[LAK with a full core hole on r2SCAN geometries] a-Ga-Zn-O (cation ratio Ga:Zn = 1:2), O atom (neighbours Ga at 1.83 Å (which has 4 O), Zn at 2.03 Å (4 O), Zn at 2.03 Å (4 O), Zn at 2.11 Å (5 O)), sample 3, generated by quenching, no defect introduced, smeared by 1 eV, energy axis anchored to the peak position measured for ZnO (remark: such values missed their lab check; a learned potential made the glass): onset of the O K-edge absorption (where the cross-section reaches 0.25 Mb) = 532.18 eV, centroid of the O K-edge absorption (over 528 to 548 eV) = 538.53 eV, peak energy of the O K-edge absorption (1st of 2 peaks) = 535.4 eV, peak energy of the O K-edge absorption (2nd of 2 peaks) = 543.9 eV
[r2SCAN with a full core hole] amorphous InGaZnO4, O atom (neighbours Ga at 1.90 Å (which has 4 O), Zn at 1.93 Å (3 O), Zn at 2.14 Å (4 O), In at 2.19 Å (5 O)), defect-free, quenched sample 1, 1 eV broadening, energy scale calibrated to ZnO's measured peak (remark: such values missed their lab check; a learned potential made the glass): onset of the O K-edge absorption (where the cross-section reaches 0.25 Mb) = 532.57 eV, centroid of the O K-edge absorption (over 528 to 548 eV) = 538.66 eV, peak energy of the O K-edge absorption (1st of 3 peaks) = 534.5 eV, peak energy of the O K-edge absorption (2nd of 3 peaks) = 541.2 eV, peak energy of the O K-edge absorption (3rd of 3 peaks) = 544.3 eV
[r2SCAN with half a core hole] amorphous multicomponent oxide with In, Ga and Zn cations in a mole ratio of 2:3:1, O atom (neighbours Ga at 1.80 Å (which has 4 O), Ga at 1.86 Å (5 O)), sample 4, generated by quenching, no defect introduced, smeared by 1 eV, energy axis anchored to the peak position measured for ZnO (remark: such values missed their lab check; a learned potential made the glass): onset of the O K-edge absorption (where the cross-section reaches 0.25 Mb) = 531.78 eV, centroid of the O K-edge absorption (over 528 to 548 eV) = 538.89 eV, peak energy of the O K-edge absorption (1st of 3 peaks) = 533.4 eV, peak energy of the O K-edge absorption (2nd of 3 peaks) = 536.3 eV, peak energy of the O K-edge absorption (3rd of 3 peaks) = 540.8 eV
[r2SCAN with a full core hole] a-Ga-Zn-O (cation ratio Ga:Zn = 5:1), O atom (neighbours Ga at 1.82 Å (which has 4 O), Zn at 1.95 Å (4 O), Ga at 2.01 Å (4 O); 2.88 Å from the defect) at an O vacancy (charge 0; the missing O was bonded to 3 Ga; nearest metals Ga at 1.5 Å, Ga at 1.5 Å, Ga at 2.0 Å, Ga at 3.2 Å and Zn at 3.3 Å), smeared by 1 eV, energy axis anchored to the peak position measured for ZnO (remark: such values missed their lab check; a learned potential made the glass): onset of the O K-edge absorption (where the cross-section reaches 0.25 Mb) = 531.78 eV, centroid of the O K-edge absorption (over 528 to 548 eV) = 538.26 eV, peak energy of the O K-edge absorption (1st of 2 peaks) = 535.2 eV, peak energy of the O K-edge absorption (2nd of 2 peaks) = 539.0 eV
[r2SCAN with a full core hole] amorphous multicomponent oxide with In, Ga and Zn cations in a mole ratio of 5:1:6, O atom (neighbours Ga at 1.90 Å (which has 4 O), Zn at 2.07 Å (4 O), Zn at 2.19 Å (4 O), In at 2.28 Å (5 O)), sample 5, generated by quenching, no defect introduced, smeared by 1 eV, energy axis anchored to the peak position measured for ZnO (remark: such values missed their lab check; a learned potential made the glass): onset of the O K-edge absorption (where the cross-section reaches 0.25 Mb) = 531.89 eV, centroid of the O K-edge absorption (over 528 to 548 eV) = 538.05 eV, peak energy of the O K-edge absorption (1st of 3 peaks) = 533.7 eV, peak energy of the O K-edge absorption (2nd of 3 peaks) = 536.3 eV, peak energy of the O K-edge absorption (3rd of 3 peaks) = 541.9 eV
[LAK with a full core hole on r2SCAN geometries] amorphous In-Ga-Zn oxide (In:Ga:Zn = 3:1:1), O atom (of a hydroxyl; neighbours Ga at 1.99 Å (which has 6 O), In at 2.21 Å (5 O), In at 2.51 Å (6 O); H at 0.982 Å; 0.98 Å from the defect) at interstitial H (charge +1; as a hydroxyl; nearest metals Ga at 2.4 Å, In at 2.6 Å, In at 2.7 Å, Zn at 2.8 Å and In at 3.0 Å), 1 eV broadening, energy scale calibrated to ZnO's measured peak (remark: such values missed their lab check; a learned potential made the glass): onset of the O K-edge absorption (where the cross-section reaches 0.25 Mb) = 533.36 eV, centroid of the O K-edge absorption (over 528 to 548 eV) = 539.46 eV, peak energy of the O K-edge absorption (1st of 2 peaks) = 536.6 eV, peak energy of the O K-edge absorption (2nd of 2 peaks) = 539.7 eV
[r2SCAN with a full core hole] amorphous multicomponent oxide with In, Ga and Zn cations in a mole ratio of 2:1:3, O atom (of a hydroxyl; neighbours Zn at 2.06 Å (which has 4 O), In at 2.28 Å (5 O), In at 2.38 Å (5 O); H at 0.981 Å; 0.98 Å from the defect) at interstitial H (charge +1; as a hydroxyl; nearest metals Zn at 2.4 Å, In at 2.7 Å, In at 2.7 Å, Zn at 2.9 Å and Zn at 3.0 Å), smeared by 1 eV, energy axis anchored to the peak position measured for ZnO (remark: such values missed their lab check; a learned potential made the glass): onset of the O K-edge absorption (where the cross-section reaches 0.25 Mb) = 533.46 eV, centroid of the O K-edge absorption (over 528 to 548 eV) = 539.09 eV, peak energy of the O K-edge absorption (1st of 2 peaks) = 535.1 eV, peak energy of the O K-edge absorption (2nd of 2 peaks) = 538.0 eV
[r2SCAN with a full core hole] a-In-Ga-O (cation ratio In:Ga = 3:1), O atom (neighbours Ga at 1.90 Å (which has 6 O), In at 2.11 Å (5 O), In at 2.18 Å (6 O)), sample 7, generated by quenching, no defect introduced, smeared by 1 eV, energy axis anchored to the peak position measured for ZnO (remark: such values missed their lab check; a learned potential made the glass): onset of the O K-edge absorption (where the cross-section reaches 0.25 Mb) = 531.54 eV, centroid of the O K-edge absorption (over 528 to 548 eV) = 538.33 eV, peak energy of the O K-edge absorption (1st of 3 peaks) = 533.5 eV, peak energy of the O K-edge absorption (2nd of 3 peaks) = 538.2 eV, peak energy of the O K-edge absorption (3rd of 3 peaks) = 540.5 eV
[LAK with a full core hole on r2SCAN geometries] amorphous In-Ga oxide (In:Ga = 1:5), O atom (neighbours Ga at 1.98 Å (which has 6 O), In at 2.11 Å (5 O), In at 2.12 Å (5 O)), defect-free, quenched sample 7, 1 eV broadening, energy scale calibrated to ZnO's measured peak (remark: such values missed their lab check; a learned potential made the glass): onset of the O K-edge absorption (where the cross-section reaches 0.25 Mb) = 531.42 eV, centroid of the O K-edge absorption (over 528 to 548 eV) = 538.40 eV, peak energy of the O K-edge absorption (1st of 4 peaks) = 532.6 eV, peak energy of the O K-edge absorption (2nd of 4 peaks) = 535.8 eV, peak energy of the O K-edge absorption (3rd of 4 peaks) = 540.8 eV, peak energy of the O K-edge absorption (4th of 4 peaks) = 544.0 eV
[r2SCAN with half a core hole] a-Ga-Zn-O (cation ratio Ga:Zn = 1:5), O atom (neighbours Zn at 1.95 Å (which has 4 O), Zn at 1.97 Å (4 O), Zn at 1.97 Å (4 O), Zn at 2.00 Å (4 O)), sample 2, generated by quenching, no defect introduced, smeared by 1 eV, energy axis anchored to the peak position measured for ZnO (remark: such values missed their lab check; a learned potential made the glass): onset of the O K-edge absorption (where the cross-section reaches 0.25 Mb) = 532.38 eV, centroid of the O K-edge absorption (over 528 to 548 eV) = 538.72 eV, peak energy of the O K-edge absorption (1st of 2 peaks) = 536.7 eV, peak energy of the O K-edge absorption (2nd of 2 peaks) = 540.1 eV
[LAK with a full core hole on r2SCAN geometries] amorphous multicomponent oxide with In, Ga and Zn cations in a mole ratio of 2:2:1, O atom (neighbours Ga at 1.83 Å (which has 4 O), Zn at 1.92 Å (4 O), In at 2.07 Å (5 O)), sample 7, generated by quenching, no defect introduced, smeared by 1 eV, energy axis anchored to the peak position measured for ZnO (remark: such values missed their lab check; a learned potential made the glass): onset of the O K-edge absorption (where the cross-section reaches 0.25 Mb) = 531.95 eV, centroid of the O K-edge absorption (over 528 to 548 eV) = 538.56 eV, peak energy of the O K-edge absorption (1st of 2 peaks) = 536.9 eV, peak energy of the O K-edge absorption (2nd of 2 peaks) = 542.4 eV
[r2SCAN with a full core hole] a-In-Ga-O (cation ratio In:Ga = 2:1), O atom (neighbours In at 2.12 Å (which has 5 O), In at 2.13 Å (5 O), Ga at 2.20 Å (5 O), In at 2.38 Å (6 O); 2.22 Å from the defect) at an O vacancy (charge +2; the missing O was bonded to 4 In; nearest metals In at 2.2 Å, In at 2.3 Å, In at 2.3 Å, In at 2.5 Å and In at 3.6 Å), smeared by 1 eV, energy axis anchored to the peak position measured for ZnO (remark: such values missed their lab check; a learned potential made the glass): onset of the O K-edge absorption (where the cross-section reaches 0.25 Mb) = 531.33 eV, centroid of the O K-edge absorption (over 528 to 548 eV) = 538.07 eV, peak energy of the O K-edge absorption (1st of 4 peaks) = 532.8 eV, peak energy of the O K-edge absorption (2nd of 4 peaks) = 534.4 eV, peak energy of the O K-edge absorption (3rd of 4 peaks) = 538.3 eV, peak energy of the O K-edge absorption (4th of 4 peaks) = 544.2 eV